Calculated properties

S2 Se4 V3 (No. 164) was studied in r2SCAN meta-GGA, where its density of states within about 0.2 eV of the Fermi level equals 0.487 states/eV per atom, its spin polarisation near the Fermi level equals 82.23 % and its largest spin moment on one atom equals 1.248 μB. Ba1 Ca1 O6 Sr1 W1 (No. 8) was studied in r2SCAN-L, where its calculated band gap equals 3.14 eV.